At the DFT-LDA level, TiHfCN [R3m] shows a ΔE_f of -1.7 eV/atom.
At the GGA-PBEsol level, Bi2YInO6 [Pc] (+2.4% (001) biaxial strain, out-of-plane dimension fixed) shows an elastic strain energy of 12.78 meV per atom and a mean in-plane normal stress in the tension-positive convention of 5.802 GPa.
At the optB88-vdW level, Pd2AuSn [P4/mmm] shows a ΔE_f of -0.3 eV/atom.
According to WC, CrPt2In [P4/mmm] (-2.4% biaxial strain in the (001) plane) has a net magnetic moment μ of 0.0 μ_B/atom.
At the GGA-PBEsol level, Rb4IrS4 [C2/m] (remark: not the ground state) shows a ΔE_f of -0.7 eV/atom.
According to r2SCAN meta-GGA, TaCoNiGa [F-43m] (remark: doubtful: a missing or small moment may come from starting with too little spin, or none) has a density of states within about 0.2 eV of the Fermi energy of 0.936 states/eV per atom and an average band velocity magnitude at E_F of 2.238 10⁵ m/s.
According to N12, Hf2SiGeO8 [Pmma] has a calculated electronic band gap of 2.0 eV.
According to r2SCAN meta-GGA, InAl2PSb2 [Cm] has a mean P-site bond distance (CN = 3) of 2.432 angstrom.
At the HSE06 hybrid DFT level, Ba2WCuO6 [I4/mmm] ((001)-plane biaxial strain: +1%) shows a calculated electronic band gap of 2.9 eV.
According to MS-PBEl, Sc2SiSe [R-3m] (+3% uniaxial strain along [11-20]) has a density of states within about 0.2 eV of the Fermi energy of 0.188 states/eV per atom and an average band velocity magnitude at E_F of 5.349 10⁵ m/s.
According to PBEsol+D3(BJ), Mg4ZnCdO6 [C2] has a calculated minimum direct band gap of 2.294 eV.
According to HSE06 hybrid DFT, Y2Fe2In [Cmmm] ((010)-plane biaxial strain: -0.8%) has an average volume per atom of 20 Å3/atom.
According to SevenNet-0 (machine-learned potential), MnFeCo3Ni3 [C2/m] has a K_0 of 123 GPa.
According to GGA-PBEsol, InAg6Al [P4/mmm] has a ΔE_f of -0.1 eV/atom.
According to r2SCAN meta-GGA, ordered RbSbTe0.5Se1.5 [P1] has a ρ of 4.143 g/cc, an average nearest-neighbor distance of 2.820 angstrom, an a of 6.847 angstrom, a cell parameter along the b axis of 7.180 angstrom, a lattice parameter c of 7.374 angstrom and an average distance from the Te site to the atoms in its nearest-neighbour shell of 2.812 angstrom.
At the HSEsol level, ordered Mg0.25Zn0.75Se [Pm] shows a calculated electronic band gap of 2.4 eV.
According to r2SCAN meta-GGA, Sn3Si3C8 [R3m] (at 1.5 GPa) has a density of states within about 0.4 eV of the Fermi energy of 0.036 states/eV per atom.
According to PBEsol+D3(BJ), ordered BeS0.5Se0.5 [I-42d] has a ΔE_f of -1.0 eV/atom.
At the r2SCAN meta-GGA level, La3MnAlS7 [P6_3] (opposite spins on successive (0001) layers) shows a calculated minimum direct band gap of 2.178 eV.
According to CHGNet 0.3.0 (machine-learned potential), Pt2CoRu5Al8 [I4/mmm] (+2% biaxial strain in the (100) plane) has an average volume per atom of 14 Å3/atom.
According to mBEEF, Cs2NaFeBr6 [Fm-3m] (remark: not the ground state) has a calculated electronic band gap of 1.2 eV.
According to GGA-PBEsol, ordered Zr3Co2Si1.5Ge1.5 [Amm2] has a ΔE_f of -0.9 eV/atom.
At the r2SCAN+SOC level, CaInSn [P6_3/mmc] (at a pressure of 2 GPa) shows a density of states within about 0.2 eV of the Fermi energy of 0.309 states/eV per atom.
At the SOGGA11 level, Fe4Pt3Ni [I4/mmm] (remark: doubtful: it includes the strain energy of another functional's geometry) shows a ΔE_f of -0.2 eV/atom.
At the r2SCAN meta-GGA level, MgHg2Be2S5 [I-4m2] shows an average volume per atom of 20 Å3/atom.
At the r2SCAN meta-GGA level, NiAs-type MgTe [P6_3/mmc] ((0001)-plane biaxial strain: +4.5%) shows a CBM effective mass of 0.29 mₑ.
At the rev-vdW-DF2 level, ZrTaSn2Te8 [P2/m] shows a ΔE_f of -0.3 eV/atom.
At the HISS level, C8H8N2O2 [C2/c] (at 1.5 GPa) shows a calculated minimum direct band gap of 3.836 eV.
According to DFT-LDA, Zn3SiSe2F6 [P-3m1] has a calculated minimum direct band gap of 2.934 eV.
At the GGA-PBEsol level, Hf6ZnAl5 [Cmmm] shows a ΔE_f of -0.3 eV/atom.
According to HSE06+D3, C3H2F6O4S2 [P21] has a calculated electronic band gap of 7.2 eV.
At the r2SCAN meta-GGA level, ScPdSn [P-62m] (+1% uniaxial strain along [0001]) shows a density of states within about 0.2 eV of the Fermi energy of 0.314 states/eV per atom, an elastic strain energy of 0.403 meV per atom and a uniaxial stress (tension positive) of 0.639 GPa.